{"formula": "Mg2In2IBr3Cl2", "sg": "Fmmm", "xc": "MACE-MPA-0 (machine-learned potential)", "remark": "doubtful: the cell and its end members may not have kept one structure", "energy of mixing from MgInBr2Cl and MgInI2Cl in the P4/mmm structure [meV/atom]": 4.436}
{"formula": "Mg2In2I3BrCl2", "sg": "Fmmm", "xc": "PBEsol", "remark": "doubtful: the cell and its end members may not have kept one structure", "energy of mixing from MgInBr2Cl and MgInI2Cl in the P4/mmm structure [meV/atom]": 4.727}
{"formula": "MgInIBrCl", "sg": "Pmmm", "xc": "MACE-MPA-0 (machine-learned potential)", "remark": "doubtful: the cell and its end members may not have kept one structure", "energy of mixing from MgInBr2Cl and MgInI2Cl in the P4/mmm structure [meV/atom]": 1.011}